Ag_2 cluster on Mo(110) with a 1/2 ML (2×1) O overlayer in threefold hollows, lowest form found, unreacted with the surface by DFT-PBEsol (remark: the same calculation in r2SCAN+rVV10 missed its lab check; rests on an intact structure that is metastable against reacting with the surface) => island binding energy per atom with respect to well-separated adatoms (> 0 if bound) 0.14 eV, detachment energy of one atom to an isolated adatom 0.28 eV, energy per atom relative to the bulk metal 0.61 eV, Eb = (E_slab + n E_atom − E_cluster/slab)/n 2.47 eV
α-Al2O3, N_O–Si_Al center, charge +1, spin 1/2, about C1 symmetry, nucleus: O with 4 Al at 1.85 to 2.03 Å, 2.72 Å from the atom with the most spin by DD-PBE0 on HSE06 geometries => ¹⁷O isotropic hyperfine coupling constant -12.8 MHz, ¹⁷O dipolar hyperfine coupling T (A∥ = a_iso + 2T) -6.18 MHz, CQ(¹⁷O) 2.35 MHz, integrated spin magnetization in the atom's Voronoi volume 0.035 electrons
gaseous Al(CF3)Cl2, name: dichloro(trifluoromethyl)aluminium by G0W0@ωB97X-D3(BJ)//ωB97X-D3(BJ) (remark: not checked against measurements) => electron binding energy of occupied level 2, numbered downward from the highest with degenerate levels taken together 12.7 eV, electron binding energy of occupied level 3, numbered downward from the highest with degenerate levels taken together 13.3 eV, electron binding energy of occupied level 4, numbered downward from the highest with degenerate levels taken together 13.4 eV, electron binding energy of occupied level 5, numbered downward from the highest with degenerate levels taken together 14.3 eV, electron binding energy of occupied level 6, numbered downward from the highest with degenerate levels taken together 15.2 eV, electron binding energy of occupied level 7, numbered downward from the highest with degenerate levels taken together 15.8 eV
the aqueous oxidation of the Si-H bond of SiF3-H by ClO⁻, 3 further explicit waters, etchant at 1 mol/L, an alternative to the lowest path found, multistep oxidation by r2SCAN-D4/SMD//B3LYP-D4 (remark: this method missed its lab check; rough, as a constrained structure stands in for a saddle; only the oxidant's O transfer was searched, and its Cl transfer may be much faster) => ΔG‡ at 25 °C (maximum rise in G from the reactants or any prior minimum) 28.3 kJ mol⁻¹
gas-phase oxidative addition Ir(acac)(cod) + CH4 → IrH(acac)(CH3)(cod), acac: acetylacetonate, cod: 1,5-cyclooctadiene by PBE0-D3(BJ)//ωB97X-D3(BJ) (remark: the same calculation in ωB97M-V missed its lab check on activation energies) => enthalpy of activation at 298 K (singlet pathway, from separated reactants) 124.3 kJ mol⁻¹
Si(100)-(2×1), with one OH and one H on each dimer, and every OH on the same side of the row, those unreacted Si-H bonds that were held in place (2 per cell) around the step O-H* + O-MoO2Cl* → (O)2MoO2* + HCl (earlier: MoO2Cl2 binds at O-H and loses Cl as HCl), 1.2 nm² cell by finite-field PBEsol (remark: not checked against measurements; another conformer than in r2SCAN+rVV10; the product may have lower forms; each bond is taken as a local mode) => summed IR stretch intensity (after the step, E ⊥ surface) 16 km/mol
indium gallium oxide (amorphous, 1 In per 5 Ga), Ga atom (bonded to 5 O; 2.77 Å from the defect) at an O vacancy holding one H (charge +1; as H on metal; the missing O was bonded to 1 In and 2 Ga; nearest metals Ga at 1.7 Å, In at 2.2 Å, Ga at 2.8 Å, Ga at 3.0 Å and Ga at 3.3 Å) by DFT (r2SCAN) (remark: such values missed their lab check; a learned potential made the glass; includes a lasting rearrangement of the glass) => ⁷¹Ga NMR quadrupolar coupling parameter C_Q -25.6 MHz, asymmetry ηQ of the quadrupole coupling tensor 0.69
vertically stacked bilayer of HfSSe over SnS2 (HfSSe ordered S-Hf-Se from below) in AbC BcA stacking, sites lettered from the bottom, anions in capitals, strained to a common lattice by rev-vdW-DF2 (remark: not checked against measurements) => electrostatic potential difference (vacuum above minus vacuum below) 72.8 mV, wavenumber of the rigid-layer shear mode 12.9 cm⁻¹, rigid-layer breathing mode frequency 30.9 cm⁻¹
substitutional Sc at the Co site 4.1 Å below the Al/Co-terminated CoAl(110) surface by RPBE on rescaled rev-vdW-DF2 geometries (remark: the same calculation in rev-vdW-DF2 missed its lab check on pure metals) => Sc-on-Co substitutional formation energy E_form with chemical potentials from the elemental solids (Co ferromagnetic) 2.06 eV
amorphous In-Ga-Zn oxide (In:Ga:Zn = 4:1:1), Ga atom (with a share of the trapped electrons; neighbours O at 1.88, 1.88 and 1.90 Å; nearest metal In at 2.68 Å; 1.61 Å from the defect) at an O vacancy holding one H (charge -1; as H on metal; the missing O was bonded to 1 In and 2 Ga; nearest metals Ga at 1.6 Å, In at 1.7 Å, Ga at 2.1 Å, In at 3.5 Å and In at 3.6 Å) by r2SCAN ΔSCF (remark: not checked against measurements; a learned potential made the glass; it may ionize in a larger cell; metals trap two of the electrons, and in HSE06 such forms are almost never as stable as charge +1; without the cell's charged background, about 0.2 eV higher per unit of positive charge) => EB(Ga 2p) − ⟨EB(Ga 2p, defect-free film)⟩ -0.56 eV
amorphous phase of In-Ga-Zn-O with 3:1:2 cation stoichiometry, O atom (bonded to 2 In and 1 Ga; 3.96 Å from the defect) at interstitial H (charge +1; as a hydroxyl; nearest metals Zn at 2.3 Å, Zn at 2.5 Å, Zn at 2.8 Å, Ga at 3.1 Å and Zn at 3.1 Å) by DFT (r2SCAN) (remark: not checked against measurements; a learned potential made the glass; without the cell's charged background, about 0.2 eV higher per unit of positive charge; with the core hole its sign may differ) => O 1s BE shift (initial state only) vs. mean O BE of the defect-free film -0.33 eV, ΔEB(O 1s, initial state) with respect to the same site in the defect-free cell -0.04 eV
breaking of the Si-O bond by H2O attack on Si(CH3)(OH)2-OSiH3 (a molecular model of low-k organosilicate) in aqueous media, 6 further explicit waters, in pure water, associative path by ωB97M-V/C-PCM//B3LYP-D4 (remark: this method missed its lab check) => ΔG‡ at 25 °C (maximum rise in G from the reactants or any prior minimum) 105.0 kJ mol⁻¹, log10(k_Eyring/s⁻¹) per bond at 25 °C in pure water -5.6